(110) surface of aluminum, initially bare, with 4.4 chlorine atoms added per square nanometer, recoil ejection of Al from the surface, Al launched straight out along the surface normal, E_recoil = 10.26 eV, 7×Al-Al + 2×Al-Cl bonds, 2.12 Å under the highest atom, A = 0.90 nm², T = 0 K, one run
functional: r2SCAN molecular dynamics
outward normal displacement of Al at t = 86.51 fs: 3.53 Å
outward normal displacement of Al at t = 106.32 fs: 4.07 Å
outward normal displacement of Al at t = 123.97 fs: 4.52 Å
outward normal displacement of Al at t = 147.08 fs: 5.04 Å

Al(N(CH3)2)3 adsorbed on Al-terminated NiAl(100)
functional: rev-vdW-DF2
shortest adsorbate-surface Al-Al bond length: 2.53 Å
shortest N-Al distance (adsorbate N, surface Al): 2.02 Å
max. Al-N bond length (adsorbate): 2.03 Å
max. C-N bond length (adsorbate): 1.49 Å

gallium substituting for silicon near the interface of amorphous SiO2 on amorphous InGaZnO4, model 2, site in the amorphous SiO2 film, 2.8 Å off interface 1, CN = 4 (O)
functional: TASK
remark: one site in one model; one charge is only metastable; involves a charge at which the stack's own anions bond to each other; the same calculation in HSE06 missed its lab check
defect level (+1/0) above E_V of a-InGaZnO4: -0.46 eV
defect level (+1/-1) above E_V of a-InGaZnO4: -0.41 eV

reaction Ni(CH2CHCH2)(Cp)* → Ni(cyclo[CCHCHCHCH])(CH2CHCH2)* + H* on Ni/Si-terminated NiSi(111) precovered with 7.8 Ni per nm², supercell area of 1.16 nm²
functional: harmonic transition-state theory on RPBE//rev-vdW-DF2
remark: an adsorbed state may be short-lived; may be too fast, as any rise to the separated fragments isn't counted
log10 of the forward rate constant in s⁻¹ at 200 °C: 5.3
log10 of the forward rate constant in s⁻¹ at 300 °C: 6.6
log10 of the forward rate constant in s⁻¹ at 400 °C: 7.5